Formula, Space group, Case, Theory, Computed band gap [eV], expt.
TiV3, P4/nmm, -, hybrid DFT (HSE06), 0.0, -
NbVSe4, R3m, 1 + 1 superlattice, HSE06+D3(BJ), 0.0, -
MnTa2V, "P4/mmm, No. 123", -, mBEEF, 0.0, -
reidite (zirconium silicate), "I41/a, No. 88", -, DFT (LDA), 4.3, "ZrSiO4 (body-centred tetragonal, I41/amd): band gap = 6.5 eV (approximate experimental value)"
AlLaSeTe, "Pm, No. 6", "SL with (m, n) = (1, 1)", DFT (LDA), 0.3, -
Hf2ZrN, Cmmm, -, HISS, 0.0, -
LiPSr, "P-6m2, No. 187", -, rMS-RPBEl, 1.1, -
AgAuIn4, "P-6m2, No. 187", "SL with (m, n) = (1, 1)", r2SCAN+SOC, 0.0, -
CoFeMgNb, "P4/mmm, No. 123", "SL with (m, n) = (2, 2)", hybrid DFT (HSE06), 0.0, -
AuSr2, "Fm-3m, No. 225", -, rSCAN, 0.0, -
WNbSe2S2, P-6m2, 2 + 2 superlattice, r2SCAN+D3(BJ), 0.0, -
Fe2GeMn2Sc4Si3, "Pm, No. 6", "SL with (m, n) = (4, 4)", hybrid DFT (HSE06), 0.0, -